First-principles data

- monoclinic Mg16IrAl12 intermetallic [#8]: r²SCAN computed band gap 0.00 eV
- tetragonal hafnium tin oxide (HfSnO4) [#88]: HSE06 computed band gap 4.87 eV